Calculated properties

compound & system & functional & remark & log10 of the site-normalised net rate (s⁻¹) at 150 °C, parallel reactions not considered & log10 of the site-normalised net rate (s⁻¹) at 250 °C, parallel reactions not considered & log10 of the site-normalised net rate (s⁻¹) at 350 °C, parallel reactions not considered & log10 of the site-normalised net rate (s⁻¹) at 450 °C, parallel reactions not considered \\
\hline
amorphous SiO2 with 4.1 OH per nm² & reaction OH* + Hthd → thd* + H2O (Hthd = 2,2,6,6-tetramethyl-3,5-heptanedione (enol)), 1.45 nm² cell, gas at 10 Pa & transition-state theory on ωB97M-V//r²SCAN+rVV10 & r2SCAN+rVV10 missed its lab check on sticking probabilities; one patch of a glass that a learned potential made; the slab has a lower form & -3.2 & -2.7 & -2.7 & -2.6 \\